PET-OMAD-S (machine-learned potential) run on TaTi3Au2 (Amm2) (remark: without LO-TO splitting) finished: maximum zone-center phonon frequency (no LO-TO splitting) = 283 cm-1
r2SCAN+D3(BJ) run on Au2N2C2SO (Pm) (remark: without LO-TO splitting) finished: maximum zone-center phonon frequency (no LO-TO splitting) = 2265 cm-1
DFT-LDA run on ZnBiI (Cmcm), ε = +1.6% along [001], all other strain components zero (remark: without LO-TO splitting) finished: maximum zone-center phonon frequency (no LO-TO splitting) = 198 cm-1
DFT (PBEsol) run on Sr2HfS4 (Pbam), ε = +1% along [010], all other strain components zero (remark: without LO-TO splitting) finished: maximum zone-center phonon frequency (no LO-TO splitting) = 328 cm-1